Compound & Symmetry & Theory & Density of states within about 0.4 eV of the Fermi level [states/eV per atom] \\
\hline
SnNi$_2$Pd$_4$Ge$_2$ & Pm & DFT (r2SCAN) & 0.288 \\
Ta$_6$CN$_2$ & P312 & DFT (LDA) & 0.304 \\